Compound & Space group & Method & Remark & Calculated maximum gap around the Fermi energy [eV] & Calculated HOMO-LUMO gap [eV] \\
\hline
Ge$_{8}$SSe$_{6}$Te & P1, triclinic & r2SCANh & doubtful: it relaxed to a cell whose proportions differ from the given one's by over 8% & 0.753 & 0.753 \\
BiAuSr$_{2}$O$_{6}$ & C2/m, monoclinic & AM05 & - & 1.554 & 1.554 \\